Q: What does HSE06+D3 give for CH4 in I-43m, no. 217 (pressure: 0.5 GPa)?
A: The mean nearest-neighbor separation is 1.088 Å, the minimum first-shell coordination distance d_min of C is 1.088 Å and the maximum distance from C to its first-shell neighbors is 1.088 Å.

Task: estimate the r²SCAN result for Au2AgIn in I4/mmm, no. 139 (remark: doubtful).
Answer: mean nearest-neighbor separation 2.936 Å, lattice constant a 4.271 Å and c 8.062 Å

Task: estimate the r²SCAN result for L12 TiAl3 in Pm-3m, no. 221 ((001) biaxial strain, ε∥ = +1.5%, ε⊥ = 0).
Answer: mean nearest-neighbor separation 2.817 Å, minimum first-shell coordination distance d_min of Al 2.817 Å and maximum distance from Al to its first-shell neighbors 2.838 Å

Task: estimate the r²SCAN result for Nb7Ni in Im-3m, no. 229 (at the lattice parameters of V7Ni).
Answer: mean nearest-neighbor separation 2.550 Å and avg. NN distance at the Nb site (8 neighbors) 2.550 Å